Calculated properties

polar orthorhombic ZrO₂; r²SCAN; E − E_fluorite: -39.38 meV atom⁻¹
InCuGa₂O₄ (space group P-6m2); MACE-MPA-0+D3(BJ) (machine-learned potential); Voigt–Reuss–Hill shear modulus: 61.68 GPa; VRH Young's modulus: 161.9 GPa; C11: 242.5 GPa; C12: 97.58 GPa; C13: 66.44 GPa; C33: 357.1 GPa